At the r2SCAN+D3(BJ) level, TiSn₂Se₅S (Cm) shows a mean distance between the titanium site and the 6 closest atoms of 2.556 Å.
According to r2SCAN+rVV10, TiSn₃SSe₇ (Cm) has a mean distance between the titanium site and the 6 closest atoms of 2.568 Å.
According to r2SCAN+rVV10, the titanium zirconium tin sulfide Ti₂ZrSnS₈ (P2/m) has a mean distance between the titanium site and the 6 closest atoms of 2.451 Å.
At the r2SCAN+D3(BJ) level, the zirconium titanium selenide Zr₃Ti₂Se₁₀ (C2/m) shows a mean distance between the titanium site and the 6 closest atoms of 2.572 Å.